{"formula": "ordered Ta0.5Nb0.5C", "sg": "R3m, #160", "xc": "SevenNet-0 (machine-learned potential)", "cell volume per atom [Å³/atom]": 11.6}
{"formula": "LuGaO3", "sg": "R-3c, #167", "xc": "HSE06", "cell volume per atom [Å³/atom]": 10.8}